r2SCAN+D3(BJ) gives YScAl2O6 in P2_1/c (remark: doubtful: it includes the strain energy of another functional's geometry) a formation energy per atom of -3.41 eV atom⁻¹. GGA-PBE predicts that CdIn2Se2Te2 in C2 has a bulk modulus K of 24 GPa. GGA-PBE gives MnFeCo6 in Fm-3m a bulk modulus K of 151 GPa. GGA-PBEsol gives ordered Ba0.5Sr0.5RuO3 in Imm2 a d_max from O to its first coordination shell of 1.994 angstrom.